- alpha-alumina in R-3c, #167, hafnium-zinc pair (Hf_Al–Zn_Al), charge 0, atom: Zn with 6 O at 1.90 to 2.31 Å, part of the defect: HSE06 ΔSCF on r2SCAN geometries (remark: such values missed their lab check, which had only other elements) Zn 2p binding energy minus that of zinc substituting for aluminum in charge state -1 0.73 eV
- SiO2 film on (11-20)-oriented 4H-SiC, C atom (bonded to 3 Si at 1.77 to 1.78 Å; 2.0 Å from the defect's centre; 5.3 Å into the 4H-SiC from the interface) at a Si vacancy (charge -3; spin moment 1 μB; 5.3 Å into the 4H-SiC from the interface) in a stack: r2SCAN ΔSCF on HSE06 geometries (remark: atoms' shifts narrowly missed their lab check; one small model of the interface; the mean of any spin-split line) defect-induced shift in the C 1s binding energy of the same atom -3.03 eV
- wurtzite GaN with Mg on 16.7% of the cation sites and Ti on 16.7% of the cation sites, (0001) film at +2% biaxial strain, one quasi-random Ga32Mg8Ti8N48 cell, lowest unconstrained path found for polarization reversal in 48 formula units: DFT (LDA) (remark: not checked against measurements) polarization reversal barrier 75.7 meV per formula unit
- the gas-phase protolysis Ti(OH)3I + H2O → Ti(OH)4 + HI: transition-state theory with Eckart tunneling on ωB97M-V//ωB97X-D3(BJ) (remark: this method missed its lab check on rates) log₁₀ of the second-order rate constant (cm³ molecule⁻¹ s⁻¹) in the infinite-pressure limit at 100 °C -15.8, log₁₀ of the second-order rate constant (cm³ molecule⁻¹ s⁻¹) in the infinite-pressure limit at 200 °C -15.4, log₁₀ of the second-order rate constant (cm³ molecule⁻¹ s⁻¹) in the infinite-pressure limit at 300 °C -15.0, log₁₀ of the second-order rate constant (cm³ molecule⁻¹ s⁻¹) in the infinite-pressure limit at 400 °C -14.8
- WSe2/CuBiP2Se6 heterostructure (monolayer on polar monolayer), 2×2/1×1 stacking, polar layer strained to match, polarization pointing toward WSe2 on its Cu side: rev-vdW-DF2 (remark: not checked against measurements) valence band edge E_v of WSe2 referenced to the vacuum level beneath the polar layer -5.665 eV, conduction band offset ΔE_c (WSe2 minus polar layer) 0.583 eV, vacuum-aligned CBM of WSe2 (vacuum reference below the polar layer) -4.124 eV
- F dopant at the O site of amorphous Ga-Zn-O with cation ratio Ga:Zn = 2:1, O site, originally CN = 3 with r(O–Ga) = 1.84, 1.86, 1.87 Å: HSE06 (relaxed in HSE06) (remark: a learned potential made the glass; not checked against measurements; one site in one model) Fermi level, counted upwards from the conduction band minimum, at which the ion takes two electrons and parts into a neutral O vacancy and a distant ion (charge +1) -0.06 eV
- Ta at the metal/ceramic-type coincidence boundary joining Ir(111) to the Si-terminated (111) face of 3C-SiC, areal solute density 1/0.77 nm⁻², commensurate 4:3 surface cells, θ = 30°, ε(SiC) = 1.9%, 1.9%: DFT-PBEsol (remark: the same calculation in r2SCAN missed its lab check; an idealized interface, with no sites tried inside the SiC; the conductor would break within itself first) Δ(2γ_int) per solute atom in the Rice-Wang model, solute on the Ir fracture surface (negative = embrittling) -0.14 eV
- Mo diffusion along the Σ7 (21-30)[0001] symmetric tilt grain boundary in hcp Ru: DFT-PBEsol (remark: the same calculation in r2SCAN missed its lab check) activation energy Q for diffusion parallel to [4-510], incl. any defect formation 4.01 eV
- α-quartz silica, hafnium-lithium pair (Hf_Si–Li_i), charge +1, atom: Hf with 4 O at 1.90 to 1.97 Å, part of the defect: HSE06 ΔSCF on r2SCAN geometries (remark: such values missed their lab check, which had only other elements; the frozen core may make Hf's shifts 10 to 20% too large) Hf 4f binding energy minus that of hafnium substituting for silicon in charge state 0 1.32 eV
- Ga vacancy near the Al2O3/As-terminated In0.5Ga0.5As(001) interface, 5.4 Å into the In0.5Ga0.5As from its upper (001) interface with Al2O3, arsenic-terminated (interface 1): DFT-HSE06 (remark: one site in one model; shallow levels aren't counted; the defect moves or rebonds away from this site) lowest-energy charge state over the entire In0.5Ga0.5As bandgap 1 e
- aqueous cleavage of the Si-N bond of Si(OPO(OH)2)(OH)2-NHSiH3 (a cluster model of nitride in phosphoric acid) by F⁻ with NH4⁺, 3 more waters included explicitly, 1 mol dm⁻³ etchant with its components already associated, proceeds associatively: PBE0-D3(BJ)/SMD//B3LYP-D4 (remark: this method missed its lab check; the change with temperature is unreliable; a deeper minimum may come first, from which it would be higher; ωB97M-V's Si-N barriers are far below those from measured etch rates) lg(k/s⁻¹) per bond from Eyring theory at 80 °C and c(preassociated etchant) = 1 mol/L 6.3
- H_i near the Si3N4/GaN(1-100) interface, 5.8 Å into the GaN from interface 2, bonded to 1 Ga + 1 N at charge +1, bonded to 3 Ga at charge -1: DFT-r2SCAN (remark: one site in one model; the H stays a proton, with its electrons on the stack's own atoms; the same calculation in HSE06 missed its lab check) effective Hubbard correlation energy U of the defect at charge 0 -1.34 eV
- hydroxylated m-HfO2(-111) with 2.3 terminal and 2.3 bridging OH groups per nm², band of the torsion of OH bonded to Hf (mixed with the motion of the slab's own bonds; one mode per cell) at the reacting site before the step O-H* + RuCp2 → O-Ru(C5H5)* + CpH, in-plane cell area of 1.3 nm²: rev-vdW-DF2 (remark: not checked against measurements; less sure, as it couples to atoms that were held) infrared intensity per cell for polarization perpendicular to the surface 19 km/mol
- hydrogenated amorphous silicon carbide (SiC:H) with 42% H (modelled as Si40C44H60), reaction Si-H + HBr → Si-Br + H2 of one molecule with one Si-H bond, at one 1.48 Å bond picked as typical, with the attacked Si bonded to 1 H, 1 C and 2 Si, and the leaving H to 1 Si, in the product: r2SCAN+rVV10 (remark: the glass is a bond-switching model) internuclear distance r between the attacked silicon and the bromine of the attacking molecule 2.28 Å
- non-crystalline InGaZnO4, Zn atom (bonded to 4 O and 1 H; to 4 O without the defect; 1.90 Å from the defect) at an O vacancy with one H 2.7 Å away (charge -1; as H on metal; the missing O was bonded to 1 In and 3 Zn; the metals nearest to the vacant site are In at 1.4 Å, Zn at 2.2 Å, Zn at 2.4 Å, Zn at 3.0 Å and In at 3.2 Å): HSE06 on r2SCAN geometries (remark: such values missed their lab check; a learned potential made the glass; metals trap two of the electrons, and in HSE06 such forms are almost never as stable as charge +1; includes a lasting rearrangement of the glass) ⁶⁷Zn quadrupolar coupling constant C_Q -12.4 MHz
- aluminum nitride (AlN), zinc-zinc pair (Zn_Al–Zn_Al), charge 0, spin 1, about Cs symmetry, nucleus: Al with 4 N at 1.87 to 1.90 Å, 2.91 Å from the atom with the most spin: r2SCAN on HSE06 geometries (remark: sensitive to the k-mesh; the isotropic part lacks core polarization) ²⁷Al isotropic hyperfine coupling constant -9.68 MHz, ²⁷Al anisotropic hyperfine constant b (A∥ = a + 2b) 0.30 MHz
- wurtzite Zn0.67Mg0.33O with Ga on 8.33% of the cation sites and compensating vacancies on 4.17% of the cation sites, stress-free, one quasi-random Zn26Mg16Ga4O48 cell, uniform polarization reversal through the layered hexagonal structure: HSE06 on r2SCAN+rVV10 geometries (remark: not checked against measurements) polarization reversal barrier 38.1 meV per formula unit
- NiCp(NO) adsorbed on Si-terminated NiSi2(111) precovered with 7.8 Cl per nm², in-plane cell area 1.15 nm²: r2SCAN+rVV10//rev-vdW-DF2 (remark: the same calculation in rev-vdW-DF2 missed its lab check on clean surfaces; an adsorbed state may be short-lived; it binds differently on the clean surface) weakening of adsorption relative to the clean surface (positive if weaker) 1.47 eV
- amorphous In-Ga-Zn oxide (In:Ga:Zn = 5:1:3), O atom (neighbours Ga at 1.85 Å (which has 4 O), In at 2.15 Å (6 O), In at 2.20 Å (5 O)), defect-free, quenched sample 5, 1 eV broadening, energy scale calibrated to ZnO's measured peak: LAK with a full core hole on r2SCAN geometries (remark: such values missed their lab check; a learned potential made the glass) onset energy of the oxygen K-edge NEXAFS spectrum at the 0.25 Mb level 531.67 eV, spectral centroid E_c of the oxygen K-edge absorption in the range 528 to 548 eV 538.18 eV, O K-edge XAS peak position (1st of 2 peaks) 533.6 eV, O K-edge NEXAFS peak energy (2nd peak out of 2) 536.8 eV
- the aqueous cleavage of the Sn-O bond of Sn(CH3)(OH)2-OSn(OH)2CH3 (a cluster model of a tin-oxo resist) by HBr, 3 further explicit waters, etchant at 1 mol/L, its parts already together, a path on which the metal first binds the new group: ωB97M-V/SMD//B3LYP-D4 (remark: this method missed its lab check; the metal has fewer neighbors than in many solids, so may react far more easily than its film; the metal may hold too few waters; ωB97M-V's barriers on metals are below measured ones; forms with a further bridge, which can be much lower, were left out) effective activation Gibbs energy at 25 °C (maximum rise above the lowest preceding minimum, reactants included) 21.7 kJ mol⁻¹, lg(k/s⁻¹) per bond from Eyring theory at 25 °C and c(preassociated etchant) = 1 mol/L 9.0
- free-standing HfO2 slab (parent phase: polar orthorhombic Pca21, orientation: (111), cation layers: 6), polar axis c, with 1 × (OH⁻ added on the positive face and H⁺ added on the negative face), doped with 1 Ti for Hf per 45 Å² cell, dopants in the middle layers: one-shot HSE06 on r2SCAN+rVV10 orbitals and geometries (remark: not checked against measurements) dopant solution energy (rutile TiO2 consumed, monoclinic HfO2 formed) 0.461 eV per Ti
- VN in P-6m2, Cl trapped at a vacancy of V, Cl next to 6 N and 3 V: DFT-r2SCAN shortest chlorine-nitrogen distance 2.10 Å, shortest chlorine-vanadium distance 2.42 Å, distance from Cl to the nearest ideal V lattice site (vacant) 0.30 Å
- the aqueous cleavage of the Ge-H bond of Ge(GeH3)3-H (a cluster model of germanium) by acid hydrolysis with H3O⁺, 3 further explicit waters, etchant at 1 mol/L, direct path with no adduct: r2SCAN-D4/SMD//B3LYP-D4 (remark: this method missed its lab check; ωB97M-V's barriers for Ge and SiGe are far above those from measured etch rates) effective activation Gibbs energy at 25 °C (maximum rise above the lowest preceding minimum, reactants included) 134.6 kJ mol⁻¹, log10 k (Eyring, per bond, k in s⁻¹, 25 °C, 1 M etchant) -10.8
- 2H-molybdenum diselenide, nickel-on-molybdenum substitution (Ni_Mo), at the chemical-potential limit giving the lowest formation energy, Δμ(Ni) = -0.5 eV, Δμ(Mo) = -1.7 eV (elemental references): r2SCAN+rVV10 with HSE06 band edges (remark: the defect may not keep this charge in a larger cell; not checked against measurements) formation energy E_f of the defect with charge +2 for a Fermi level at the top of the valence band 2.94 eV, formation energy E_f of the defect with charge -3 for a Fermi level at the top of the valence band 6.16 eV, formation energy E_f of the defect with charge -4 for a Fermi level at the top of the valence band 7.88 eV
- 4H-silicon carbide in P6_3mc, #186, chlorine-on-carbon substitution next to a vanadium-on-silicon substitution, on the quasi-cubic site of C and the quasi-cubic site of Si, net spin 1 μB at charge +3 and 2 μB at charge +2: DFT-HSE06 (remark: such values missed their lab check) emission FWHM at 0 K for electron capture in charge state +3 0.39 eV
- Si-H oxidation at an edge Si(OH)-H site of an H-terminated Si₁₀ cluster model of Si(100), by aqueous H2O2/HF, stepwise oxidation mechanism, with 3 additional explicit waters, etchant as a preformed complex at 1 M: B3LYP-D4/C-PCM (remark: this method missed its lab check) free energy difference at 25 °C between the two points that fix the ωB97M-V barrier (upper minus lower) 101.2 kJ mol⁻¹
- the aqueous cleavage of the Zr-O bond of Zr(OH)2F-OZr(OH)3 (a cluster model of ZrO2) by HF, 3 further explicit waters, etchant at 1 mol/L, a path on which the metal first binds the new group: r2SCAN-D4/SMD//B3LYP-D4 (remark: this method missed its lab check; the change with temperature is unreliable; the metal has fewer neighbors than in many solids, so may react far more easily than its film; the metal may hold too few waters; ωB97M-V's barriers on metals are below measured ones; forms with a further bridge, which can be much lower, were left out) log10 k (Eyring, per bond, k in s⁻¹, 80 °C, 1 M etchant) 6.0
- thermal ALD of NiSi on Ni/Si-terminated NiSi(010) (axes b < a < c) from NiCp(NO), then SiH4, then H2, doses: 10 Pa for 2 s then 100 Pa for 10 s then 100 Pa for 10 s, with 5 s purges: a mean-field microkinetic model on rev-vdW-DF2 (worse than guessing on published processes) (remark: this model missed its lab check; growth from the precursor alone may be false; the model has no sink for the precursor's carbon, so any that stays limits growth; saturation is unsure, as dense layers rebuild the surface; no growth of NiSi, with solid SiO2 favoured; that may be false, as this functional puts deposition too far uphill) net Ni growth per cycle at 300 °C 0.023 atoms/nm², net Si growth per cycle at 300 °C 0.046 atoms/nm²
- reaction CCC* → C2* + C* on Al/Cu-terminated η2-CuAl(001) (axes b < c < a): harmonic transition-state theory on RPBE//rev-vdW-DF2 log10 of the forward rate constant in s⁻¹ at 200 °C 2.0, log10 of the forward rate constant in s⁻¹ at 300 °C 3.9, log10 of the forward rate constant in s⁻¹ at 400 °C 5.3, log10 of the reverse rate coefficient in s⁻¹ per surface site at 300 °C, for unit coverages of the reacting species 2.4
- Ni at the (530)[001] Σ17 symmetric tilt GB in bcc Mo, one solute per 0.87 nm² of boundary area: DFT-r2SCAN (remark: this method missed its lab check) energy change on moving the solute from a substitutional site in bulk Mo to the most stable segregation site -1.28 eV
- the reaction Ir(EtCp)(CO)2* + O* → Ir(cyclo[C(CHCH3)CHCHCHCH])(CO)2* + OH* on Ir(111) precovered with 7.4 O per nm², 1.61 nm² cell: rev-vdW-DF2 (remark: this method missed its lab check on clean surfaces' barriers) ΔE‡ from the separately adsorbed reactants 1.18 eV
- Ni(100) (FM state) with Pt on one Ni site 1.7 Å deep: r2SCAN+rVV10 on rescaled rev-vdW-DF2 geometries (remark: the same calculation in rev-vdW-DF2 missed its lab check on pure metals) reaction energy for substituting Pt for Ni, consuming solid Pt and forming ferromagnetic solid Ni -0.17 eV, energy change on moving the impurity to this site from an equivalent site 5.2 Å below the surface 0.04 eV